Calculated properties

compound & system & theory & remark & q_Zn (IAO, ground state) [e] \\
\hline
amorphous SiO2 on an amorphous InGaZnO4 substrate (structural model 2) & Zn atom (bonded to 5 O at 1.91 to 2.20 Å; 1.2 Å into the amorphous InGaZnO4 from the interface) in a stack & HSE06 hybrid DFT & one small model of the interface & 1.54 \\
a-Al2O3-coated a-In3GaZn2O8 & Zn atom (bonded to 4 O at 1.90 to 2.11 Å; 7.1 Å into the amorphous In3GaZn2O8 from the interface) in a stack & HSE06 hybrid DFT & one small model of the interface & 1.50 \\
a-Al2O3-coated a-InGaZnO4 & Zn atom (bonded to 5 O at 2.03 to 2.30 Å; 7.1 Å into the amorphous InGaZnO4 from the interface) in a stack & HSE06 hybrid DFT & one small model of the interface & 1.52 \\